With r²SCAN+rVV10, we obtain for a one-layer AgBiP2Se6 sheet adopting the CuInP2S6 structure (transition state of coherent polarization reversal at fixed lattice) (remark: not checked against measurements) a closest Bi–Se contact around 6-coordinate Bi of 2.95 angstrom, a max. Bi-Se distance (Bi CN = 6) of 2.96 angstrom, a closest Ag–Se contact around 6-coordinate Ag of 2.85 angstrom and a max. Ag-Se distance (Ag CN = 6) of 2.89 angstrom.